According to HSE06 on r2SCAN geometries, an O atom (bonded to 1 In, 1 Ga and 2 Zn; 2.98 Å from the defect) at an O vacancy holding two H (charge +2; as one H on metal and a hydroxyl; the missing O was bonded to 2 Ga and 1 Zn; nearest metals Ga at 1.8 Å, Zn at 1.9 Å, Ga at 2.4 Å, In at 2.8 Å and Zn at 3.6 Å) in amorphous phase of InGaZnO<sub>4</sub> (270 K/ps quench) (remark: such values missed their lab check; a learned potential made the glass; includes a lasting rearrangement of the glass) has a NQCC C_Q for ¹⁷O of -3.54 MHz.